First-principles data

Formula, Space group, Functional, Bulk modulus B [GPa]
ordered PbS0.4Se0.6, Immm, PBEsol, 56
CaPt3B, P4mm, PBEsol, 178
ordered GaTe0.5Se0.5, R3m, SevenNet-l3i5+D3(BJ) (machine-learned potential), 28
Pd2PtSn, P4/mmm, HISS, 189
ZrSe2, C2/m, r²SCAN, 44
Mo3Rh2Cu3, P-4m2, PBEsol, 238
Cd2HgS2Se, Imm2, Stillinger-Weber (force field), 59
In4P2AsSb, I-4, PBEsol, 57
H2ScBr5, P1, HSE06+D3(BJ), 14
Ag3Ga, Pm-3m, PBEsol, 111
Zr4Nb3VW4, P2/m, PET-OMAD-S (machine-learned potential), 166
Rh2CuAl, P4/mmm, PBEsol, 218
TaZrN, P4/nmm, PET-OMAD-S (machine-learned potential), 159
Pt10PdAu, C2/m, PET-OMat-S (machine-learned potential), 230
Cd3Zn2S4Te, Imm2, Stillinger-Weber (force field), 72
Sr2Au, Pnnm, HSE06, 21
MgLaNi2Sb2, P-3m1, HSE06, 93
CsKSe, P42/mmc, PBEsol, 15
Ti2SbS, R3m, MACE-MPA-0 (machine-learned potential), 93
CaTiGa, P4/nmm, HSE06, 52
TaAg2, Cmcm, r²SCAN, 151
Ba2AgP, R-3m, PET-MAD-S 1.6 (machine-learned potential), 23
TiInSb, P4/nmm, PBEsol, 89
NiNbVO6, P1, r²SCAN, 108